Calculated properties

formula  symmetry  case  functional  remark  result
Rh3B  Pnma  (001) surface  the study of adsorption in HSE06 (starting from r2SCAN's structures)  -  Ead of H using HSE06 -0.784 eV
(100)-oriented cubic PtGeTe surface  P2₁3  -  the study of adsorption in HSE06 (starting from r2SCAN+rVV10's structures)  -  Ead of H using HSE06 -0.22 eV
(100)-oriented rock-salt strontium monotelluride surface  Fm3̄m  -  the study of adsorption in HSE06 (starting from r2SCAN's structures)  -  Ead of H using HSE06 1.79 eV
Ni2Mn3O8  C2/m  (100) surface  the study of adsorption in HSE06 (starting from r2SCAN's structures)  -  Ead of H using HSE06 -0.70 eV
(001)-oriented tetragonal Rh₂Be₂Zn surface  I4/mmm  -  the study of adsorption in HSE06 (starting from r2SCAN's structures)  -  Ead of H using HSE06 -0.40 eV; HSE06 adsorption energy of CO -1.11 eV; atomic hydrogen adsorption energy minus CO adsorption energy with the HSE06 hybrid functional 0.71 eV
(103)-oriented orthorhombic CaPd₅P₂ surface  Immm  -  the study of adsorption in HSE06 (starting from r2SCAN's structures)  -  Ead of H using HSE06 -0.54 eV; Ead of S using HSE06 -0.932 eV; HSE06 adsorption energy difference ΔE_H* − ΔE_S* 0.39 eV
(110)-oriented anti-Ruddlesden-Popper Ca₄Sb₂O surface  I4/mmm  slab: large  the study of adsorption in HSE06 (starting from r2SCAN+rVV10's structures)  at this coverage  Ead of H using HSE06 0.70 eV
(0001)-oriented trigonal Pt₃Be₂ surface  P3̄m1  -  the study of adsorption in HSE06 (starting from r2SCAN's structures)  -  Ead of H using HSE06 -0.47 eV; HSE06 adsorption energy of CO -1.51 eV; atomic hydrogen adsorption energy minus CO adsorption energy with the HSE06 hybrid functional 1.04 eV
Hf4BN2  C2/m  (001) surface  the study of adsorption in HSE06 (starting from r2SCAN's structures)  -  Ead of H using HSE06 -1.483 eV
(100)-oriented xenotime-type holmium(III) arsenate surface  -  -  the study of adsorption in HSE06 (starting from r2SCAN's structures)  -  Ead of H using HSE06 0.75 eV
(0001)-oriented 1T-zirconium disulphide surface  -  slab: large  the study of adsorption in HSE06 (starting from r2SCAN+rVV10's structures)  at this coverage  Ead of H using HSE06 0.97 eV
(201)-oriented tetragonal Lu₂Cu₂Sn surface  P4/mbm  -  the study of adsorption in HSE06 (starting from r2SCAN's structures)  -  Ead of H using HSE06 -0.83 eV; Ead of N using HSE06 -1.34 eV; HSE06 adsorption energy difference ΔE_H* − ΔE_N* 0.506 eV
(101̄0)-oriented hexagonal Nb₅Ge₃B surface  P6₃/mcm  -  the study of adsorption in HSE06 (starting from r2SCAN's structures)  -  Ead of H using HSE06 -1.05 eV; Ead of N using HSE06 -1.26 eV; HSE06 adsorption energy difference ΔE_H* − ΔE_N* 0.22 eV
(010)-oriented monoclinic Cu₂CdSiSeS₃ surface  Cm  -  the study of adsorption in HSE06 (starting from r2SCAN's structures)  at this coverage  Ead of H using HSE06 0.74 eV
(312̄)-oriented monoclinic ordered Mg₀.₈Zn₀.₂O surface  C2/m  -  the study of adsorption in HSE06 (starting from r2SCAN's structures)  -  Ead of H using HSE06 1.45 eV
(101̄2)-oriented trigonal HfZr₂C₃ surface  P3̄m1  -  the study of adsorption in HSE06 (starting from r2SCAN's structures)  -  Ead of H using HSE06 -0.74 eV; HSE06 adsorption energy of OH 0.12 eV; atomic hydrogen adsorption energy minus OH adsorption energy with the HSE06 hybrid functional -0.86 eV
rhombohedral NaOCN (sodium cyanate)  R3m  (112̄0) face  the study of adsorption in HSE06 (starting from r2SCAN's structures)  -  Ead of H using HSE06 1.21 eV
(110)-oriented orthorhombic Ir₂ZrSi surface  Pnma  -  the study of adsorption in HSE06 (starting from r2SCAN's structures)  -  Ead of H using HSE06 -1.003 eV
(112̄2)-oriented hexagonal Zr₅Sb₃S surface  P6₃/mcm  -  the study of adsorption in HSE06 (starting from r2SCAN's structures)  -  Ead of H using HSE06 -1.00 eV; Ead of N using HSE06 -2.12 eV; HSE06 adsorption energy difference ΔE_H* − ΔE_N* 1.12 eV
(100)-oriented tetragonal Ca₄Sb₂Te surface  I4̄2d  -  the study of adsorption in HSE06 (starting from r2SCAN's structures)  at this coverage  Ead of H using HSE06 0.91 eV
(010)-oriented triclinic TlSbSeS surface  P1̄  slab: large  the study of adsorption in HSE06 (starting from r2SCAN+rVV10's structures)  at this coverage  Ead of H using HSE06 0.99 eV
(110)-oriented tetragonal In₂GeTe surface  I4̄2d  -  the study of adsorption in HSE06 (starting from r2SCAN's structures)  -  Ead of H using HSE06 0.18 eV
(103)-oriented tetragonal La₃Nb₂N₆ surface  I4/mmm  -  the study of adsorption in HSE06 (starting from r2SCAN's structures)  -  Ead of H using HSE06 -1.07 eV; Ead of Cl using HSE06 -3.44 eV; HSE06 adsorption energy difference ΔE_H* − ΔE_Cl* 2.38 eV
(010)-oriented triclinic CsSnSe₃ surface  P1̄  slab: large  the study of adsorption in HSE06 (starting from r2SCAN+rVV10's structures)  -  Ead of H using HSE06 0.54 eV